DFT results

Q: What does PET-OMAD-S (machine-learned potential) give for PtCdBa in P4/nmm, No. 129?
A: The volume is 26.2 Å³ per atom.